With PBEsol ΔSCF on r2SCAN geometries, we obtain for the Ni-Se pair (Ni(i)–Se(Si)) in diamond cubic Si (charge 0, atom: Ni with 6 Si at 2.26 to 2.43 Å, part of the defect) (remark: such values missed their lab check, which had only other elements; one k-point can split like atoms by about 0.3 eV) a Ni 2p XPS chemical shift vs. interstitial Ni (q = 0) of 0.00 eV.